According to r2SCAN, a near-interface Si dangling bond with three Si back-bonds at Al₂O₃/Si(001) (0.5 Å into the Si from interface 2, the lower (001) face of Si against Al2O3, total charge +1, reaction: Si-H + H on an anion → bare Si + H2) (remark: one path at one site in one model; only H's modes are counted, with one too many at the saddle; the same calculation in HSE06 missed its lab check) has a vibrational zero-point term in the forward activation barrier for ¹H of -0.137 eV, a ZPE correction to the forward barrier (D) of -0.097 eV, a change in reverse barrier height due to zero-point energy, H case of 0.022 eV, a zero-point energy correction to the reverse barrier for deuterium of 0.016 eV, a change in reaction energy due to zero-point energy, for hydrogen of -0.159 eV and a ZPE correction to the reaction energy (D) of -0.113 eV.